Q: What does harmonic transition-state theory on rev-vdW-DF2 give for H stripping from AlH3(N(CH3)3)* to AlH2(N(CH3)3)* + H* on Rh(111) precovered with 6.0 Cl per nm² (1.01 nm² surface supercell) (remark: this method missed its lab check on clean surfaces' barriers; the saddle has no imaginary mode on a rigid slab; the saddle is mainly another motion than the bond's breaking; may be too fast, as any rise to the separated fragments isn't counted)?
A: The log10 of the probability of reaction per impinging gas molecule at 300 °C, provided the layer does not block it is 0.0.

Q: What does harmonic transition-state theory on optB88-vdW//rev-vdW-DF2 give for Co(CH2CHCH2)(CO)3_ad → Co(CO)3_ad + CH2CHCH2_ad on Co-precovered CoSi2(111) (Si-term., 6.1 Co_ad/nm²) (1.49 nm² surface supercell) (remark: the same calculation in rev-vdW-DF2 missed its lab check on clean surfaces' barriers; the barrier may be far too high, as the path may not begin at the reactant's lowest pose; a lower path, on which other bonds change too, may exist; only an estimate, as no saddle converged; may be too fast, as any rise to the separated fragments isn't counted)?
A: The log10 of the reaction probability per incident gas molecule at 300 °C is 0.0.

Task: estimate the harmonic transition-state theory on rev-vdW-DF2 result for the reaction Ru(hfac)2(CO)2* → Ru(hfac)2(CO)* + CO* on Ru(0001) precovered with 13.2 Al per nm² (1.59 nm² cell, hfac: hexafluoroacetylacetonate) (remark: this method missed its lab check on clean surfaces' barriers; the surface itself rearranges; the search may have missed a lower arrangement of the layer; may be too fast, as any rise to the separated fragments isn't counted).
Answer: log10 of the reaction probability per incident gas molecule at 300 °C 0.0

Q: What does harmonic transition-state theory on r²SCAN+rVV10//rev-vdW-DF2 give for the bond-breaking step HCHO* → CH2* + O* on iodine-precovered molybdenum (110), 6.2 I nm⁻² (1.12 nm² surface supercell) (remark: the same calculation in rev-vdW-DF2 missed its lab check on clean surfaces' barriers; any barrier to entering the layer is left out)?
A: The log10 of the probability of reaction per impinging gas molecule at 300 °C, provided the layer does not block it is 0.0.

Task: estimate the harmonic transition-state theory on RPBE//rev-vdW-DF2 result for SiH3N(CH3)2* dissociating to SiH2N(CH3)2* + H* on Ni/Si-terminated NiSi(111) at 0.6 iPr-dad/nm² (1.54 nm² cell, iPr-dad: 1,4-diisopropyl-1,4-diazabutadiene) (remark: may be too fast, as any rise to the separated fragments isn't counted).
Answer: log10 of the probability of reaction per impinging gas molecule at 300 °C, provided the layer does not block it -7.0

Q: What does harmonic transition-state theory on rev-vdW-DF2 give for H loss from Ta(CH3)3Cl2* to give Ta(CH2)(CH3)2Cl2* and H* on the Si-terminated (10-12) facet of TaSi2 already carrying 7.9 Cl adatoms per nm² (1.53 nm² surface supercell) (remark: this method missed its lab check on clean surfaces' barriers; the surface itself rearranges; counts from the reactant's rearranged layer; the top may be too high, as its layer is in a higher form than the reactant's; may include a further rebuilding of the surface; may be too fast, as any rise to the separated fragments isn't counted)?
A: The log10 of the probability of reaction per impinging gas molecule at 300 °C, provided the layer does not block it is -21.5.

Q: What does harmonic transition-state theory on optB88-vdW//rev-vdW-DF2 give for the surface step Ni(CO)4(ads) → Ni(CO)3(ads) + CO(ads) on Al/Ni-terminated NiAl(110) with a preadsorbed CO coverage of 4.3 nm⁻² (0.94 nm² surface supercell) (remark: the same calculation in rev-vdW-DF2 missed its lab check on clean surfaces' barriers; any barrier to entering the layer is left out; may be too fast, as any rise to the separated fragments isn't counted)?
A: The log10 of the probability of reaction per impinging gas molecule at 300 °C, provided the layer does not block it is 0.0.

Q: What does harmonic transition-state theory on r²SCAN+rVV10//rev-vdW-DF2 give for the TiSi2(111) surface reaction SiH3CH3* → SiH2CH3* + H* (C54 structure, Si-terminated slab, 17.6 at./nm² of preadsorbed Ti) (1.36 nm² surface supercell) (remark: the same calculation in rev-vdW-DF2 missed its lab check on clean surfaces' barriers; the program warned about an electronic state)?
A: The log10 of the reaction probability per incident gas molecule at 300 °C is 0.0.